DFT results

Formula & Symmetry & Functional & Mean Ca Bader volume [Å³] & Mean P Bader volume [Å³] & Mean N Bader volume [Å³] & Mean H Bader volume [Å³] \\
\hline
CaP$_{6}$N$_{12}$H$_{4}$ & Cmce & DFT-r2SCAN & 12.5 & 3.4 & 16.0 & 3.0 \\